Simulation summary

formula, space group, case, method, remark, formation energy [eV]
monoclinic Sc2In2AlN5, C2/m, "neutral missing N atom (v(N)) (next to 2 In and 4 Sc), 30-atom supercell, referenced to the pure elements", DFT-PBEsol, -, 2.54
hexagonal NaLiBa6N2, P-6m2, "neutral missing N atom (v(N)), 30-atom supercell, referenced to the pure elements", DFT-PBEsol, doubtful, 2.03
monoclinic Y2TaNbO8, C2, "neutral missing Y atom (v(Y)) (site 2 of 2), 24-atom supercell, referenced to the pure elements", DFT-PBEsol, -, 15.20
tetragonal RuO2 (ruthenium dioxide), P42/mnm, "neutral native O interstitial (O(i)), Ru-rich limit, 24-atom supercell", DFT-r2SCAN, -, 5.14